Calculated properties

Calculations on an As atom (bonded to 1 As at 2.55 Å, 1 Ga at 2.59 Å and 1 In at 2.76 Å; 0.0 Å from the defect's centre; 0.9 Å into the In0.5Ga0.5As from the interface) at an As dangling bond (backed by one Al, one Ga and one In) (charge +1; 0.9 Å into the In0.5Ga0.5As from the interface) in a stack of Al2O3 film on the As-terminated In0.5Ga0.5As(001) substrate with PBEsol ΔSCF on HSE06 geometries (remark: atoms' shifts narrowly missed their lab check; one small model of the interface; the alloy is an ordered stand-in; atoms move off their sites; the defect has rebonded away from its first site) yield an As 3d core-level shift relative to the same atom in the defect-free structure of -0.01 eV, an initial-state As 3d binding energy shift relative to the same atom in the defect-free structure of 0.45 eV and a ΔEB^final(As 3d), screening term only, vs. the same atom without the defect of -0.46 eV.
Calculations on an arsenic-for-gallium substitution in β-gallium oxide (space group C2/m, No. 12) (charge 0, on the Ga site with 6 O at 1.94 to 2.07 Å, atom: As with 6 O at 1.91 to 2.38 Å, part of the defect) with HSE06 ΔSCF on r²SCAN geometries (remark: such values missed their lab check) yield an As 3d binding energy minus that of arsenic substituting for gallium in charge state +2 of -2.51 eV.
With r²SCAN ΔSCF, we obtain for a defect pair of a carbon-for-oxygen substitution and an arsenic-for-silicon substitution in quartz (silica) (space group P3221, No. 154) (charge -1, atom: As with 1 C at 1.79 Å and 2 O at 1.85 to 1.89 Å, part of the defect) (remark: such values missed their lab check) an As 3d binding energy minus that of arsenic substituting for silicon in charge state +1 of -6.34 eV, an initial-state term of ΔEB(As 3d) (reference: As on the Si site, defect charge +1) of -6.33 eV and an As 3d XPS shift due to final-state effects (referenced to arsenic substituting for silicon in the +1 charge state) of -0.01 eV.
With r²SCAN ΔSCF, we obtain for a defect pair of a hydrogen interstitial defect and a vacant boron site in cubic boron arsenide (space group F-43m, No. 216) (charge -2, atom: As with 1 H at 1.52 Å and 3 B at 2.05 Å, 1.5 Å from the defect) (remark: such values missed their lab check) a ΔBE(As 3d) vs. defect-free bulk of -0.86 eV, an initial-state As 3d binding-energy shift with respect to the pristine crystal of -0.87 eV and a final-state contribution to the As 3d core-level shift relative to the perfect crystal of 0.01 eV.
Calculations on C on As's site in zinc-blende AlAs (space group F-43m) (charge -1, atom: As with 4 Al at 2.45 to 2.53 Å, 3.9 Å from the defect) with PBEsol ΔSCF on r²SCAN geometries (remark: such values missed their lab check) yield a ΔBE(As 3d) vs. defect-free bulk of -0.34 eV.
With PBEsol ΔSCF on r²SCAN geometries, we obtain for a defect pair of a hydrogen interstitial defect and a silicon-for-gallium substitution in CuAu-I ordered InGaAs2 (space group P-4m2, No. 115) (In and Ga in alternate (001) planes (the real alloy is mostly random), charge 0, atom: As with 1 Si at 2.38 Å, 1 Ga at 2.49 Å and 2 In at 2.65 Å, 2.4 Å from the defect) (remark: such values missed their lab check; one k-point can split like atoms by about 0.3 eV) a ΔBE(As 3d) vs. defect-free bulk of 0.18 eV.
Calculations on As on Si's site next to interstitial F in diamond cubic Si (space group Fd-3m) (charge 0, atom: As with 4 Si at 2.41 to 2.63 Å, part of the defect) with r²SCAN ΔSCF (remark: such values missed their lab check; one k-point can split like atoms by about 0.3 eV) yield an As 3d binding energy minus that of arsenic substituting for silicon in charge state +1 of -0.73 eV, an initial-state term of ΔEB(As 3d) (reference: As on the Si site, defect charge +1) of -0.73 eV and an As 3d XPS shift due to final-state effects (referenced to arsenic substituting for silicon in the +1 charge state) of 0.00 eV.
With PBEsol ΔSCF on r²SCAN geometries, we obtain for a defect pair of a hydrogen interstitial defect and substitutional arsenic in diamond (carbon) (charge 0, atom: As with 1 H at 1.44 Å and 4 C at 1.79 to 1.84 Å, part of the defect) (remark: such values missed their lab check) an As 3d binding energy minus that of arsenic substituting for carbon in charge state +1 of -2.59 eV.
Calculations on a defect pair of a fluorine interstitial defect and substitutional arsenic in germanium (at the measured lattice, charge 0, atom: As with 4 Ge at 2.48 to 2.67 Å, part of the defect) with HSE06 ΔSCF on r²SCAN geometries (remark: such values missed their lab check; one k-point can split like atoms by about 0.3 eV) yield an As 3d binding energy minus that of arsenic substituting for germanium in charge state +1 of -0.56 eV.
Calculations on an As atom (bonded to 4 In at 2.63 to 2.64 Å; 8.2 Å into the InAs from the interface) in a stack of Al2O3 on In-terminated InAs(001) with HSE06 ΔSCF (remark: atoms' shifts narrowly missed their lab check; one small model of the interface) yield an arsenic 3d binding energy minus its average over the interior of the InAs of -0.01 eV.
Calculations on a defect pair of a vacant carbon site and an arsenic-for-silicon substitution in 4H-silicon carbide (space group P63mc, No. 186) (4H polytype, charge +1, on the C site with 4 Si at 1.88 to 1.90 Å and the Si site with 4 C at 1.89 to 1.90 Å, atom: As with 3 C at 1.97 Å, part of the defect) with HSE06 ΔSCF on r²SCAN geometries (remark: such values missed their lab check) yield an As 3d binding energy minus that of arsenic substituting for silicon in charge state +1 of -1.51 eV.
With r²SCAN ΔSCF, we obtain for a defect pair of an oxygen-for-arsenic substitution and an oxygen-for-arsenic substitution in gallium arsenide (charge +2, atom: As with 4 Ga at 2.44 to 2.56 Å, 3.8 Å from the defect) (remark: such values missed their lab check; one k-point can split like atoms by about 0.3 eV) a ΔBE(As 3d) vs. defect-free bulk of 0.46 eV, an initial-state As 3d binding-energy shift with respect to the pristine crystal of 0.51 eV and a final-state contribution to the As 3d core-level shift relative to the perfect crystal of -0.05 eV.
Calculations on an As atom (bonded to 1 Al at 2.48 Å, 1 Ga at 2.49 Å and 2 In at 2.62 Å; 0.7 Å into the In0.5Ga0.5As from the interface) in a stack of coherently strained In0.5Al0.5As on In0.5Ga0.5As(001) with HSE06 ΔSCF (remark: atoms' shifts narrowly missed their lab check; one small model of the interface; the alloy is an ordered stand-in) yield an arsenic 3d binding energy minus its average over the interior of the In0.5Ga0.5As of -0.03 eV.